Computed values

SrAu9Zn3 [C2/m] | r²SCAN | average QTAIM charge of Sr 1.48 e | average QTAIM charge of Au -0.36 e | average QTAIM charge of Zn 0.58 e
Ba-Rh-Au compound Ba4RhAu [P21/c] | r²SCAN | average QTAIM charge of Ba 0.90 e | average QTAIM charge of Rh -1.99 e | average QTAIM charge of Au -1.60 e
RhSeF [C2/m] | r2SCAN+rVV10 | average QTAIM charge of Rh 0.65 e | average QTAIM charge of Se 0.06 e | average QTAIM charge of F -0.71 e
Ag-Au-Ga compound Ag4Au4Ga [I4/mmm] | r²SCAN | average QTAIM charge of Ag 0.14 e | average QTAIM charge of Au -0.27 e | average QTAIM charge of Ga 0.51 e
Sc4MgRh2Ga [R-3m] | r²SCAN | average QTAIM charge of Sc 1.46 e | average QTAIM charge of Mg 1.30 e | average QTAIM charge of Rh -2.91 e | average QTAIM charge of Ga -1.32 e
copper rhodium vanadium sulfide CuRhVS4 [Imma] | r²SCAN | average QTAIM charge of Cu 0.62 e | average QTAIM charge of Rh 0.61 e | average QTAIM charge of V 1.57 e | average QTAIM charge of S -0.70 e
MgBr2·9H2O [C2/c] | r2SCAN+rVV10 | average QTAIM charge of Mg 1.78 e | average QTAIM charge of O -1.28 e | average QTAIM charge of H 0.62 e | average QTAIM charge of Br -0.72 e
Fe-Rh-Au compound Fe2RhAu [I4/mmm] | r²SCAN | average QTAIM charge of Fe 0.64 e | average QTAIM charge of Rh -0.48 e | average QTAIM charge of Au -0.80 e
V2Sb [I4/mmm] | r²SCAN | average QTAIM charge of V 0.56 e | average QTAIM charge of Sb -1.13 e
Ho2Al3Si2 [C2/m] | r²SCAN | average QTAIM charge of Ho 1.36 e | average QTAIM charge of Al 0.32 e | average QTAIM charge of Si -1.85 e
CoPd2Te4 [C2/m] | r²SCAN | average QTAIM charge of Co 0.34 e | average QTAIM charge of Pd -0.15 e | average QTAIM charge of Te -0.01 e
cobalt plutonium iodide Co2PuI8 [P-1] | r2SCAN+U+rVV10 | average QTAIM charge of Co 0.85 e | average QTAIM charge of Pu 1.79 e | average QTAIM charge of I -0.44 e
ruthenium chromium germanide Ru2CrGe [P4/mmm] | r²SCAN | average QTAIM charge of Ru -0.60 e | average QTAIM charge of Cr 0.94 e | average QTAIM charge of Ge 0.26 e
Ba-Sr-Pt compound Ba3SrPt2 [C2/m] | r2SCAN+rVV10 | average QTAIM charge of Ba 0.91 e | average QTAIM charge of Sr 0.90 e | average QTAIM charge of Pt -1.82 e
Pd4AgAu [P2/c] | r²SCAN | average QTAIM charge of Pd -0.01 e | average QTAIM charge of Ag 0.15 e | average QTAIM charge of Au -0.12 e
palladium gold antimonide Pd6AuSb [P4/mmm] | r²SCAN | average QTAIM charge of Pd -0.09 e | average QTAIM charge of Au -0.19 e | average QTAIM charge of Sb 0.72 e
Au-Al-Bi compound AuAlBi [P4/nmm] | r²SCAN | average QTAIM charge of Au -2.06 e | average QTAIM charge of Al 1.82 e | average QTAIM charge of Bi 0.24 e
Br1 Cl3 Hg1 Rb2 [Immm] | r2SCAN+rVV10 | average QTAIM charge of Rb 0.88 e | average QTAIM charge of Hg 0.88 e | average QTAIM charge of Br -0.57 e | average QTAIM charge of Cl -0.69 e
NiAl2O4 [P4122] | r2SCAN+U | average QTAIM charge of Ni 1.31 e | average QTAIM charge of Al 2.58 e | average QTAIM charge of O -1.62 e
Ag3 P2 S8 Y1 [C2/c] | r²SCAN | average QTAIM charge of Ag 0.48 e | average QTAIM charge of Y 2.04 e | average QTAIM charge of P 1.55 e | average QTAIM charge of S -0.82 e
strontium calcium gallium oxide SrCaGa4O8 [Imm2] | r²SCAN | average QTAIM charge of Sr 1.64 e | average QTAIM charge of Ca 1.69 e | average QTAIM charge of Ga 1.90 e | average QTAIM charge of O -1.37 e
Fe-Co-Ni compound Fe6CoNi [R-3m] | r²SCAN | average QTAIM charge of Fe 0.11 e | average QTAIM charge of Co -0.26 e | average QTAIM charge of Ni -0.41 e
Cu1 Na1 S1 Te2 Zr1 [C2/m] | r²SCAN | average QTAIM charge of Na 0.88 e | average QTAIM charge of Cu 0.20 e | average QTAIM charge of Zr 1.90 e | average QTAIM charge of Te -0.87 e | average QTAIM charge of S -1.24 e
Pb2InTaO6 [C2/m] | r²SCAN | average QTAIM charge of Pb 1.43 e | average QTAIM charge of In 2.01 e | average QTAIM charge of Ta 3.00 e | average QTAIM charge of O -1.31 e